{"formula": "gas-phase reaction CoCp(CO) + C6H5OH → CoH(OC6H5)Cp(CO)", "case": "second reactant: a molecular model of a phenolic hydroxyl; surface modeled: an oxidised carbon mask, or a resist", "xc": "ωB97M-V//ωB97X-D3(BJ)", "remark": "not checked against measurements", "enthalpy barrier at 298 K with respect to the free reactants on the triplet potential energy surface [kJ mol⁻¹]": 119.9}
{"formula": "protonolysis reaction SnCl₄(g) + CH₃OH(g) → Sn(CH₃O)Cl₃(g) + HCl(g)", "xc": "PW6B95-D3(BJ)//ωB97X-D3(BJ)", "remark": "the same calculation in ωB97M-V missed its lab check on activation energies; the saddle lies below the separated products", "Δ‡H at 298 K (singlet PES, referenced to separated reactants) [kJ mol⁻¹]": 50.5}
{"formula": "gas-phase reaction SnH3(NHMe) → SnH4 + HN=CH2", "xc": "r2SCAN-D4//PBE0-D3(BJ)", "remark": "not checked against measurements", "enthalpy of activation, ΔH‡, at T = 298 K for one step [kJ mol⁻¹]": 252.2}
{"formula": "gas-phase reaction SiMe3(NEt2) + H2O → SiMe2(NEt2)(OH) + CH4", "xc": "ωB97M-V//PBE0-D3(BJ)", "remark": "not checked against measurements; the barrier from the reactants' complex may be much higher", "enthalpy of activation, ΔH‡, at T = 298 K for a single step, with separated reactants as the zero of enthalpy [kJ mol⁻¹]": 183.2, "one-step free-energy barrier at T = 298 K and p = 1 bar, measured from the isolated reactants [kJ mol⁻¹]": 236, "one-step free-energy barrier at T = 500 K and p = 1 bar, measured from the isolated reactants [kJ mol⁻¹]": 271, "one-step free-energy barrier at T = 700 K and p = 1 bar, measured from the isolated reactants [kJ mol⁻¹]": 306}
{"formula": "the gas-phase reaction InMe2(OiPr) + NH3 → InMe2(NH2) + iPrOH", "xc": "ωB97M(2)//PBE0-D3(BJ)", "remark": "not checked against measurements; the saddle lies below the separated products; the reactants first form a complex; the barrier from the reactants' complex may be much higher", "enthalpy of activation, ΔH‡, at T = 298 K for a single step, with separated reactants as the zero of enthalpy [kJ mol⁻¹]": -30.7}
{"formula": "gas-phase reaction Rh(acac)3 → Rh(acac)2(CH3) + CH3C(O)CHCO", "case": "acac: acetylacetonate", "xc": "optB88-vdW//PBE0-D3(BJ)", "remark": "the same calculation in ωB97M-V missed its lab check on main-group barriers; a bond opens before this saddle, over an unknown barrier", "ΔH‡ at 298 K for one step [kJ mol⁻¹]": 211.6}
{"formula": "gas-phase reaction AlH2I → AlI + H2", "xc": "ωB97M-V//PBE0-D3(BJ)", "remark": "this method missed its lab check on main-group barriers; the program warned about an electronic state", "ΔH‡ at 298 K for one step [kJ mol⁻¹]": 301.3}
{"formula": "gas-phase reaction GaH3 + H2O → GaH2(OH) + H2", "xc": "r2SCAN-D4//PBE0-D3(BJ)", "remark": "not checked against measurements; the barrier from the reactants' complex may be much higher", "enthalpy of activation, ΔH‡, at T = 298 K for a single step, with separated reactants as the zero of enthalpy [kJ mol⁻¹]": 23.2}
{"formula": "gas-phase reaction CoCp(CO) + Si(NH2)(OSiH3)3 → CoH(NHSi(OSiH3)3)Cp(CO)", "case": "second reactant: a molecular model of an amino group on oxide; surface modeled: silicon oxynitride", "xc": "ωB97M-V//ωB97X-D3(BJ)", "remark": "not checked against measurements", "Δ‡H at 298 K (singlet PES, referenced to separated reactants) [kJ mol⁻¹]": 76.3}
{"formula": "protonolysis reaction Ga(CH₃)₃(g) + HI(g) → Ga(CH₃)₂I(g) + CH₄(g)", "xc": "ωB97M-V//ωB97X-D3(BJ)", "remark": "this method missed its lab check on activation energies", "Δ‡H at 298 K (singlet PES, referenced to separated reactants) [kJ mol⁻¹]": 20.5}
{"formula": "gas-phase reaction CoI2 + H2 → CoHI + HI", "xc": "ωB97M(2)//PBE0-D3(BJ)", "remark": "not checked against measurements; the saddle lies below the separated products; spin-orbit coupling is treated only roughly; oxidative addition wasn't searched", "enthalpy of activation, ΔH‡, at T = 298 K for a single step, with separated reactants as the zero of enthalpy [kJ mol⁻¹]": 145.7}
{"formula": "gas-phase reaction Si(CH3)3(N(CH3)2) + Si(OCH3)(OSiH3)3 → Si(CH3)3(OSi(OSiH3)3) + N(CH3)3", "case": "second reactant: a molecular model of a methoxy group; surface modeled: silica", "xc": "PW6B95-D3(BJ)//ωB97X-D3(BJ)", "remark": "not checked against measurements", "Δ‡H at 298 K (singlet PES, referenced to separated reactants) [kJ mol⁻¹]": 249.2}
{"formula": "the gas-phase reaction Hf(NMe2)3(NEt2) → HfH(NMe2)3 + EtN=CHMe", "xc": "PBE0-D3(BJ)", "remark": "not checked against measurements; the saddle lies below the separated products", "enthalpy of activation, ΔH‡, at T = 298 K for one step [kJ mol⁻¹]": 162.4, "ΔS^‡ for one step at 298 K, 1 bar [J/(mol K)]": -15}
{"formula": "gas-phase protolysis Ru(EtCp)2 + CH3OH → Ru(CH3O)(EtCp) + EtCpH", "case": "EtCpH: 1-ethylcyclopentadiene", "xc": "r2SCAN-D4//ωB97X-D3(BJ)", "remark": "the same calculation in ωB97M-V missed its lab check on activation energies; the saddle lies below the separated products", "Δ‡H at 298 K (singlet PES, referenced to separated reactants) [kJ mol⁻¹]": 158.4}
{"formula": "gas-phase reaction SbH2(OEt) → SbH + EtOH", "xc": "PBE0-D3(BJ)", "remark": "not checked against measurements; the products need a change of spin", "enthalpy of activation, ΔH‡, at T = 298 K for one step [kJ mol⁻¹]": 187.8, "ΔS^‡ for one step at 298 K, 1 bar [J/(mol K)]": 5}
{"formula": "gas-phase reaction ZnMe(NEtMe) → ZnHMe + MeN=CHMe", "xc": "ωB97M(2)//PBE0-D3(BJ)", "remark": "not checked against measurements", "enthalpy of activation, ΔH‡, at T = 298 K for one step [kJ mol⁻¹]": 170.1}
{"formula": "gas-phase reaction Al(CH3)ClI → AlI + CH3Cl", "xc": "r2SCAN-D4//PBE0-D3(BJ)", "remark": "the same calculation in ωB97M-V missed its lab check on main-group barriers; the program warned about an electronic state", "ΔH‡ at 298 K for one step [kJ mol⁻¹]": 406.8}
{"formula": "gas-phase reaction cyclo[C(CH3)(SiI3)CHCHCHCH] → cyclo[C(CH2)CHCHCHCH] + SiHI3", "xc": "ωB97M(2)//PBE0-D3(BJ)", "remark": "the same calculation in ωB97M-V missed its lab check on main-group barriers", "ΔH‡ at 298 K for one step [kJ mol⁻¹]": 330.3}
{"formula": "the gas-phase reaction SiH2(NHtBu)2 + HF → SiH2F(NHtBu) + tBuNH2", "xc": "ωB97M(2)//PBE0-D3(BJ)", "remark": "not checked against measurements; the barrier from the reactants' complex may be much higher", "enthalpy of activation, ΔH‡, at T = 298 K for a single step, with separated reactants as the zero of enthalpy [kJ mol⁻¹]": 5.4}
{"formula": "gas-phase reaction Si(CH3)3(OC(CH3)(CHC(CH3)(O))) → Si(CH3)3(OH) + CH3C(O)CHCCH2", "xc": "r2SCAN+rVV10//PBE0-D3(BJ)", "remark": "the same calculation in ωB97M-V missed its lab check on main-group barriers", "ΔH‡ at 298 K for one step [kJ mol⁻¹]": 292.4}
{"formula": "the gas-phase reaction Cu(iPr-amd) → CuH + CH3CH(CH3)NC(CH3)NC(CH3)CH3", "case": "iPr-amd: N,N'-diisopropylacetamidinate", "xc": "rev-vdW-DF2//PBE0-D3(BJ)", "remark": "the same calculation in ωB97M-V missed its lab check on main-group barriers; the saddle lies below the separated products", "ΔH‡ at 298 K for one step [kJ mol⁻¹]": 30.6}
{"formula": "gas-phase reaction Hf(CH3)2Cp2 → Hf(cyclo[CCHCHCHCH])(CH3)Cp + CH4", "xc": "ωB97M(2)//PBE0-D3(BJ)", "remark": "the same calculation in ωB97M-V missed its lab check on main-group barriers", "ΔH‡ at 298 K for one step [kJ mol⁻¹]": 238.5}
{"formula": "the gas-phase abstraction Ga(C2H5)3 + H → Ga(CH3CH)(C2H5)2 + H2", "xc": "r2SCAN-D4//ωB97X-D3(BJ)", "remark": "the same calculation in ωB97M-V missed its lab check on activation energies", "enthalpy barrier at 298 K with respect to the free reactants on the doublet potential energy surface [kJ mol⁻¹]": -10.7}
{"formula": "the gas-phase reaction Zr(OtBu)4 + H2S → Zr(OtBu)3(SH) + tBuOH", "xc": "ωB97M(2)//PBE0-D3(BJ)", "remark": "not checked against measurements; the saddle lies below the separated products; the barrier from the reactants' complex may be much higher", "enthalpy of activation, ΔH‡, at T = 298 K for a single step, with separated reactants as the zero of enthalpy [kJ mol⁻¹]": 7.7}